Computed values

MgCd3S2Se2 in R3m, (11-20) surface, 4.2 Å film by AM05 (remark: doubtful: it includes the strain energy of another functional's geometry) => γ$_{surf}$ 0.34 J/m2
SrSn$_{5}$ in #71, (010) surface, 10.4 Å slab by DFT (r2SCAN) => γ$_{surf}$ 0.60 J/m2
PdAgSn4 in P4/mmm, (101) surface, 11.4 Å film by PET-MAD-S 1.6 (machine-learned potential) => γ$_{surf}$ 0.54 J/m2
YSc$_{2}$Pd$_{3}$ in #123, (110) surface, 7.1 Å slab by hybrid DFT (HSE06) (remark: doubtful: it includes the strain energy of another functional's geometry) => γ$_{surf}$ 1.15 J/m2
Rb$_{2}$LiAlH$_{6}$ in #225, (110) surface, 8.4 Å slab by DFT (PBEsol) => γ$_{surf}$ 0.41 J/m2
perovskite-type CdGeO$_{3}$, (001) surface, 10.5 Å slab by DFT (LDA) (remark: doubtful: it includes the strain energy of another functional's geometry) => γ$_{surf}$ 1.16 J/m2
In$_{2}$GaP$_{2}$Sb in #119, (100) surface, 6.3 Å slab by DFT (LDA) (remark: doubtful: it includes the strain energy of another functional's geometry) => γ$_{surf}$ 0.70 J/m2
CsCdBiBr$_{6}$ in #149, (11$\bar{2}$0) surface, 3.6 Å slab by DFT (PBEsol) => γ$_{surf}$ 0.14 J/m2